Computed values

PBEsol ΔSCF on r2SCAN geometries gives an Y(Ti)-Al(Ti) pair in anatase TiO2 [I4_1/amd, tetragonal] (charge -2, atom: Y with 6 O at 2.10 to 2.25 Å, part of the defect) (remark: such values missed their lab check, which had only other elements) an Y 3d core-level shift with respect to Y_Ti in the -1 charge state of -0.03 eV.
RPBE//rev-vdW-DF2 gives HCO adsorbed on Ru(10-15) precovered with 1.8 acac per nm² (1.69 nm² cell, acac: acetylacetonate) (remark: the same calculation in rev-vdW-DF2 missed its lab check on clean surfaces; the clean surface's cell may differ in width) a change in adsorption energy relative to the clean surface (positive = weaker binding) of -0.04 eV.
HSE06 hybrid DFT predicts that interstitial H near the interface of HfO2 on GaN(0001) (1.3 Å into the amorphous HfO2 from interface 1, the Ga face, (0001), of GaN against HfO2, bonded to 1 O at charge +1, bonded to 2 Hf at charge -1) (remark: one site in one model) has a total spin magnetization in charge state +1 of 0.00 Bohr magnetons, a shortest bond distance from the H atom, to a neighbouring O, charge state +1 of 1.017 Å and an IAO-based partial atomic charge on H at total charge +1 of 0.38 e.
TASK gives a near-interface Ga dangling bond with three N back-bonds at Si3N4/GaN(1-100) (depth in GaN = 0.6 Å, relative to interface 1) (remark: one site in one model; the same calculation in HSE06 failed its lab check on Si and SiC) a thermodynamic charge-state transition energy (+1/0) from the valence band top of GaN of 2.70 eV.
r2SCAN meta-GGA gives the point defect Ir(Mg) in MgZn3Se4 (magnesium zinc selenide) [P-43m, cubic] (chemically ordered alloy) a dNN(Ir–Se) at q = 0 of 2.49 Å, an off-center distance of the Ir dopant, charge state 0 of 0.00 Å, a dNN(Ir–Se) at q = -1 of 2.44 Å and an off-center distance of the Ir dopant, charge state -1 of 0.33 Å.
r2SCAN meta-GGA gives an In atom (bonded to 6 O; 2.59 Å from the defect) at two interstitial H from a split H2 (charge 0; as one H on metal and a hydroxyl; the metals nearest to either H are In at 1.8 Å, In at 2.6 Å, In at 2.6 Å, In at 2.6 Å and In at 2.7 Å) in a-InGaZnO (In:Ga:Zn = 4:1:1) (remark: such values missed their lab check, which had only other elements; a learned potential made the glass) a ¹¹⁵In NMR quadrupolar coupling parameter C_Q of -285 MHz and a ηQ of 0.19.
HSE06 hybrid DFT predicts that a V_Si defect in the near-interface region of SiO2-on-Si0.75Ge0.25(110) with Si0.75Ge0.25 pseudomorphically strained to Si (depth in Si0.75Ge0.25 = 8.7 Å relative to interface 1, first-shell neighbours 3×Ge, 1×Si) (remark: one site in one model; this method missed its lab check) has a U_eff = E(q+1) + E(q−1) − 2E(q) at q = -1 of 0.27 eV and a U_eff = E(q+1) + E(q−1) − 2E(q) at q = -2 of 0.34 eV.
ωB97M-V/SMD//B3LYP-D4 with no outer waters gives the aqueous conversion of [Te(C2H3O2)(OH)3(H2O)] (distorted square pyramidal, singlet, ligand bound by 1 carboxyl O) to [TeO(C2H4O2)(OH)2] (seesaw, singlet, ligand bound by 1 carboxyl O, protonated at carboxyl O) (balanced by liquid water; ligand, in any protonation state: acetate) (remark: not checked against measurements) a standard Gibbs energy change at 25 °C of -2.6 kJ mol⁻¹.
r2SCAN+rVV10 predicts that a shorted ferroelectric capacitor with P4mm KNbO3(001) meeting the terminal Ru plane of RuAl(001) at both interfaces (16 cation planes thick, ending in NbO2 below and KO above, CsCl-type RuAl strained to fit the film, abrupt single-domain model, polarized toward the top interface) (remark: not checked against measurements) has a bulk value of the average out-of-plane cation–anion polar shift of 0.14 Å.
PBEsol on HSE06 geometries predicts that a Ti(Mg)-Li(Mg) pair in rock-salt MgO (charge 0, spin 1/2, about Cs symmetry, nucleus: O with 1 Ti at 2.09 Å and 5 Mg at 2.12 to 2.13 Å, 2.09 Å from the atom with the most spin, mean of 2 alike) has an isotropic ¹⁷O hyperfine constant A_iso of 2.13 MHz, an A_dip(¹⁷O) (A∥ = A_iso + 2A_dip) of -4.37 MHz, a quadrupolar coupling constant χ of oxygen-17 of 0.87 MHz and a local spin population from Voronoi analysis of 0.032 electrons.
binary-encounter-Bethe (BEB) theory on Hartree-Fock orbitals with an ωB97M-V threshold predicts that gaseous Ru(allyl)2 (name: bis(allyl)ruthenium) (remark: not checked against measurements; a ground state's spin is unsure) has a total electron impact ionisation cross-section at 8 eV of 0.190 Å² and a total electron impact ionisation cross-section at 10 eV of 0.829 Å².
G0W0@ωB97X-D3(BJ)//ωB97X-D3(BJ) predicts that gaseous SiH2(py) (name: dihydrido(pyridine)silicon) (remark: not checked against measurements) has an electron binding energy of occupied level 14, numbered downward from the highest with degenerate levels taken together of 21.6 eV, an electron binding energy of occupied level 15, numbered downward from the highest with degenerate levels taken together of 25.2 eV, an electron binding energy of occupied level 16, numbered downward from the highest with degenerate levels taken together of 26.2 eV and an electron binding energy of occupied level 17, numbered downward from the highest with degenerate levels taken together of 30.4 eV.
HISS gives a V(N)-Zn(Ga) pair in wurtzite GaN [P6_3mc, hexagonal] (net spin moment: 0 μB for charge +2, 1 μB for charge +1) (remark: one charge is never the lowest (negative U); such barriers missed their lab check, and real ones can be far lower) a classical electron-capture energy barrier from the crossing of the configuration-coordinate curves, initial charge +2 of 0.70 eV, a Marcus barrier height for electron trapping at the defect with charge +2 of 0.66 eV, a height of the crossing point above the initial-state minimum in the configuration coordinate diagram, hole capture at q = +1 of 0.07 eV and a non-radiative hole-capture barrier by Marcus theory, starting from charge state +1 of 0.05 eV.
r2SCAN molecular dynamics gives the recoil ejection of Br from the surface of initially bare Mo(110), then modified (added Br: 3.6 per nm²) (kick along the outward normal to the Br atom, which has 3 Br-Mo bonds to the surface and is outermost, 0.84 nm² cell at 0 K) (remark: this method missed its lab check on differences between elements' cohesive energies; the fragment may still share charge with the slab where its flight was stopped; from the kinematics of one elastic head-on hit from behind, so not a sputtering threshold) a min. He ion impact energy for threshold recoil of 23.6 eV, a min. Ne ion impact energy for threshold recoil of 6.67 eV, a min. Ar ion impact energy for threshold recoil of 4.83 eV, a min. Kr ion impact energy for threshold recoil of 4.29 eV, a min. Xe ion impact energy for threshold recoil of 4.56 eV and a minimum incident electron energy to transfer the threshold recoil energy of 138 keV.
HSE06 hybrid DFT predicts that vacancy-mediated sulfur diffusion on the oxygen sublattice in zircon-type HfSiO4 (path: the lowest for long-range travel, charge +2) (remark: not checked against measurements) has a lowest principal value of the elastic dipole difference, saddle point minus orientation-averaged ground state (positive = expansive) of -9.6 eV, a middle eigenvalue of ΔP = P_saddle − ⟨P_ground state⟩, with ⟨ ⟩ the average over orientations (positive for lattice expansion) of 12.3 eV and a max. principal value of the migration dipole tensor, transition state minus orientational average of the ground state (> 0 for expansion) of 20.3 eV.
HSE06 hybrid DFT gives the point defect F(i) in WO3 (tungsten oxide) [P2_1/c, monoclinic] (chemical potentials referenced to the elemental phases) (remark: a lower state may be missing; the guest may have taken a host atom's site; not checked against measurements) a defect formation energy at mid-gap of -0.23 eV.
RPBE gives Al diffusion along the Σ9 (221)[1-10] symmetric tilt grain boundary in fcc Cu (remark: the same calculation in r2SCAN missed its lab check) a substitutional aluminum energy relative to the most stable aluminum state there of 0.00 eV, a ΔE(Al_Cu–V_Cu) vs. the lowest-energy Al configuration there of 0.46 eV and an excess energy of interstitial or interstitialcy Al over the most favorable Al state there of 0.85 eV.
r2SCAN meta-GGA gives a Si(Hf)-C(O) pair in HfZrO4 (hafnium zirconium oxide) [Pc, monoclinic] (polar orthorhombic phase, Hf and Zr in alternate (001) planes, charge -2, at a 4-fold site of O, C1 symmetry, local vibrational mode: the 2nd highest of 3) (remark: the structure may be metastable in r2SCAN) a mode kinetic energy fraction on O at 1.68 Å from the defect's Si of 0.32, a mode kinetic energy fraction on O at 1.70 Å from the defect's Si of 0.30 and a KE(defect Si)/KE(mode) of 0.17.
PBEsol on r2SCAN geometries predicts that the point defect K(Ir) in IrSi (iridium silicide) [Pnma, orthorhombic] (rich limits from the elemental reference phases or the onset of spontaneous vacancy formation, neglecting secondary compound phases) (remark: not checked against measurements) has a solution energy of K under Ir-rich conditions, relative to bulk K of 5.42 eV and a solution energy of K under Si-rich conditions, relative to bulk K of 3.97 eV.
r2SCAN meta-GGA predicts that a Ga atom (bonded to 4 O; 3.92 Å from the defect) at interstitial H (charge -1; as H on metal; nearest metals Ga at 1.7 Å, Ga at 1.9 Å, In at 3.3 Å, Ga at 3.4 Å and Ga at 3.4 Å) in amorphous In-Ga-O with In:Ga = 1:2 (remark: not checked against measurements; a learned potential made the glass; usually not the lowest form at this charge; without the cell's charged background, about 0.2 eV higher per unit of positive charge; with the core hole its sign may differ) has a Ga 1s XPS binding energy shift (initial-state approximation) referenced to the mean of all Ga sites in the defect-free film of 0.37 eV and an initial-state chemical shift of the Ga 1s XPS binding energy from the same atom's defect-free value of 0.02 eV.
HSE06 hybrid DFT predicts that a Zn(Al)-Be(Al) pair in wurtzite AlN (charge +1, spin 3/2, about Cs symmetry, nucleus: Zn with 4 N at 1.91 to 2.17 Å, part of the defect, 5.13 Å from the atom with the most spin) (remark: a lower, rearranged state exists; a state with opposed spins is lower; the ground state is unsure; the isotropic part lacks core polarization) has a smallest-magnitude principal value of the ⁶⁷Zn hyperfine tensor of -44.0 MHz, a middle ⁶⁷Zn A-tensor principal value (ordered by magnitude) of -44.9 MHz and a principal component of A(⁶⁷Zn) with the largest absolute value of -49.1 MHz.
r2SCAN on r2SCAN+rVV10 geometries predicts that a free-standing (111) film of 5 cation layers cut from polar orthorhombic (Pca21) HfO2 (polar axis c, with 1 × (O²⁻ added on the positive face and O²⁻ taken off on the negative face) per 45 Å² cell) (remark: not checked against measurements) has an E_vac(P+ face) − E_vac(P− face) of 0.42 eV.
ωB97M-V//r2SCAN+rVV10 gives the ligand transfer F* + Al(CH3)2(OCH3) → OCH3* + AlF(CH3)2, which hands OCH3 to a top Si atom (originally bonded to 3 O and 1 F) on F-covered α-cristobalite SiO2(101), 4.9 F per nm² (1.63 nm² surface cell) (remark: not checked against measurements) an adsorption energy of the reactant in the initial state, negative when bound of -1.27 eV and a reaction energy at infinite separation of both reactants and products of -0.36 eV.
LAK ΔSCF on r2SCAN geometries gives an O atom (neighbours Ga at 1.81 Å (which has 4 O), Zn at 1.93 Å (4 O), Zn at 1.95 Å (4 O)) in amorphous Ga-Zn oxide (Ga:Zn = 2:1) (defect-free, quenched sample 7) (remark: not checked against measurements; a learned potential made the glass) an O 1s core-level binding energy shift relative to the O average in the defect-free film of -0.96 eV.
PBEsol on HSE06 geometries predicts that the point defect Ca(Al) in sapphire (Al2O3) (charge 0, spin 1/2, about C1 symmetry, nucleus: Al with 6 O at 1.84 to 2.00 Å, 1.87 Å from the atom with the most spin) (remark: the isotropic part lacks core polarization) has an a_iso(²⁷Al) of -9.74 MHz and a b(²⁷Al) = (A∥ − A_iso)/2 of 0.78 MHz.
transition-state theory on PBEsol with r2SCAN+rVV10's prefactor gives an isolated Au adatom at a close-packed step edge of Ag(100) (remark: the same calculation in r2SCAN+rVV10 missed its lab check on barriers) a periphery-diffusion hopping rate per path along the foot of the step at 25 °C of 460000 s⁻¹, a periphery-diffusion hopping rate per path along the foot of the step at 100 °C of 1e+07 s⁻¹, a periphery-diffusion hopping rate per path along the foot of the step at 250 °C of 3.4e+08 s⁻¹ and a periphery-diffusion hopping rate per path along the foot of the step at 400 °C of 2.4e+09 s⁻¹.
G0W0@ωB97X-D3(BJ)//ωB97X-D3(BJ) gives gaseous RhCp(NCMe) (name: (acetonitrile)(cyclopentadienyl)rhodium) (remark: not checked against measurements) an electron binding energy of occupied level 19, numbered downward from the highest with degenerate levels taken together of 23.4 eV, an electron binding energy of occupied level 20, numbered downward from the highest with degenerate levels taken together of 27.1 eV and an electron binding energy of occupied level 21, numbered downward from the highest with degenerate levels taken together of 27.5 eV.
r2SCAN-D4//ωB97X-D3(BJ) gives the vapor-phase conversion of RuF5 and SiH2I2 into RuF4I and SiH2FI by exchange of ligands (remark: not checked against measurements; DFT didn't confirm the whole path) a transition-state enthalpy (298 K, quartet, step 3 of 3) relative to infinitely separated reactants of -4.1 kJ mol⁻¹.
r2SCAN+rVV10 gives the ligand transfer F* + HI → I* + HF, which hands I to a top Ga atom (originally bonded to 5 F) on five-coordinate site of GaF3(01-12) (2.01 nm² surface cell) a ΔZPE of adsorption before reaction of 0.05 eV.
optB88-vdW//rev-vdW-DF2 predicts that Al(CH3)2Cl* → Al(CH3)Cl* + CH3* on CH3-precovered (7.9 nm⁻²) Al/Rh-terminated RhAl(110) (surface cell area 1.01 nm²) (remark: the same calculation in rev-vdW-DF2 missed its lab check on clean surfaces' barriers) has a barrier height from the adsorbed reactant to the transition state of 2.80 eV and a TS energy vs. gas-phase reactant of 2.09 eV.
HISS gives a vanadium-on-yttrium substitution in C-type Y2O3 (Y site with O coordination number 6 and average bond distance 2.28 Å, supercell moment 1 μB for charge +1, 2 μB for charge 0) (remark: this method missed its lab check) a (0/1+) thermodynamic transition level above the valence band edge of 2.73 eV and a (0/1+) thermodynamic transition level below the conduction band edge of 3.69 eV.
r2SCAN+rVV10 gives the anatase polymorph of TiO2 with 1 Be and 2 Sb incorporated substitutionally at Ti sites for every 16 formula units (lowest-energy configuration found, zero stress, space group P1) (remark: not checked against measurements) an effective number of nearest neighbors around Ti of 5.8, a maximum displacement of titanium atoms from their ideal sites of 0.14 Å, an average distance from Be to its bonded neighbors of 1.566 Å, a smallest nearest-neighbor distance around Be of 1.551 Å, an effective number of nearest neighbors around Be of 3 and a maximum displacement of beryllium atoms from their ideal sites of 0.88 Å.